| compound | symmetry | functional | result |
|---|---|---|---|
| CaScO(BO3) | Pnma | r²SCAN with spin–orbit coupling | magnitude of the valence-band spin splitting 0.00 meV; spin-splitting parameter α of the valence band 0.00 eV Å; spin-splitting energy ΔE (CB) 0.00 meV; spin-splitting coefficient αCB 0.00 eV Å |
| C7H18N2O6 | P21 | r²SCAN with spin–orbit coupling | magnitude of the valence-band spin splitting 0.00 meV; spin-splitting energy ΔE (CB) 0.00 meV |
| BaNb8O14 | Pbam | r²SCAN with spin–orbit coupling | magnitude of the valence-band spin splitting 0.00 meV; spin-splitting parameter α of the valence band 0.00 eV Å; spin-splitting energy ΔE (CB) 0.00 meV; spin-splitting coefficient αCB 0.00 eV Å |
| In12Ga4Rh2O15 | Pmn21 | r²SCAN with spin–orbit coupling | magnitude of the valence-band spin splitting 2 meV; spin-splitting energy ΔE (CB) 0.00 meV; spin-splitting coefficient αCB 0.05 eV Å |
| Zr2FePtBi2 | I-42d | r²SCAN with spin–orbit coupling | magnitude of the valence-band spin splitting 0.00 meV; spin-splitting energy ΔE (CB) 0.00 meV |
| HfTiO4 | Cmmm | r²SCAN with spin–orbit coupling | magnitude of the valence-band spin splitting 0.00 meV; spin-splitting parameter α of the valence band 0.00 eV Å; spin-splitting energy ΔE (CB) 0.00 meV; spin-splitting coefficient αCB 0.00 eV Å |
| Sc2Se2S | Immm | r²SCAN with spin–orbit coupling | magnitude of the valence-band spin splitting 0.00 meV; spin-splitting parameter α of the valence band 0.00 eV Å; spin-splitting energy ΔE (CB) 0.00 meV; spin-splitting coefficient αCB 0.00 eV Å |
| Fr3Cd2Cl7 | I4/mmm | r²SCAN with spin–orbit coupling | magnitude of the valence-band spin splitting 0.00 meV; spin-splitting parameter α of the valence band 0.00 eV Å; spin-splitting energy ΔE (CB) 0.00 meV; spin-splitting coefficient αCB 0.00 eV Å |
| Cs2AgCl3 | Pnma | r²SCAN with spin–orbit coupling | magnitude of the valence-band spin splitting 0.00 meV; spin-splitting parameter α of the valence band 0.00 eV Å; spin-splitting energy ΔE (CB) 0.00 meV; spin-splitting coefficient αCB 0.00 eV Å |
| C11H8Cl2N2OZn | C2/c | r²SCAN with spin–orbit coupling | magnitude of the valence-band spin splitting 0.00 meV; spin-splitting parameter α of the valence band 0.00 eV Å; spin-splitting energy ΔE (CB) 0.00 meV; spin-splitting coefficient αCB 0.00 eV Å |
| (Cl2)(AsF6) | C2/m | r²SCAN with spin–orbit coupling | magnitude of the valence-band spin splitting 0.00 meV; spin-splitting parameter α of the valence band 0.00 eV Å; spin-splitting energy ΔE (CB) 0.00 meV; spin-splitting coefficient αCB 0.00 eV Å |
| C14H15ClO2 | P21 | r²SCAN with spin–orbit coupling | magnitude of the valence-band spin splitting 0.00 meV; spin-splitting energy ΔE (CB) 0.00 meV |